Simulation summary

InCuPtTi in F4̄3m by DFT (LDA) => heat of formation -0.5 eV per atom
SnCu₂MgS₄ in P4̄2m by PET-OMat-S (machine-learned potential) => heat of formation -0.6 eV per atom